Simulation summary

[r2SCAN] Cu migration along the hcp Ru (10-11)[1-210] symmetric tilt GB (remark: this method missed its lab check): ΔE_sub of Cu relative to the most stable Cu state there = 0.00 eV, relative energy of the substitutional Cu–vacancy pair on Ru sites, referenced to the most stable Cu state there = 1.98 eV